Hg2ZnTe3 (Cc) was studied in PET-OMAD-S (machine-learned potential), where its bulk modulus K equals 43 GPa.

Within DFT (PBEsol), Cd$_{2}$Sc$_{3}$Ag (P4/mmm) is found to have a bulk modulus K of 81 GPa.

Ag2TlInS4 (I-4) was studied in DFT (r2SCAN), where its bulk modulus K equals 56 GPa.

Within MEAM (force field), Fe$_{2}$CoNi$_{4}$ (I4/mmm) is found to have a bulk modulus K of 189 GPa.